Calculated properties

K2NiBr6 in P21/c was studied in r2SCAN+rVV10, where its cell volume per atom equals 30 Å³ per atom.
Sc2Co2Ga in Immm was studied in r2SCAN meta-GGA, where its cell volume per atom equals 16 Å³ per atom.